Calculated properties

- InAl<sub>3</sub>AsBi<sub>3</sub> [Cm, no. 8], +2.4% biaxial strain in the (001) plane, other dimensions held: MACE-MPA-0 (machine-learned potential) energy difference ΔE with respect to the unstrained lattice 9.775 meV atom⁻¹, average in-plane stress (tensile positive) 1.925 GPa
- ZrPt<sub>3</sub>Se<sub>8</sub> [P2/m, no. 10], at 4 GPa: GFN1-xTB (tight binding) volume per atom 19 A^3/atom
- AgIn [P4/mmm, no. 123], +3% biaxial strain in the (110) plane, other dimensions held: PBEsol+D3(BJ) calculated band gap 0.0 eV
- FeCoPd [P3m1, no. 156], -2% uniaxial strain along [0001]: EAM (force field) energy difference ΔE with respect to the unstrained lattice 3.509 meV atom⁻¹, uniaxial stress (tension positive) -4.410 GPa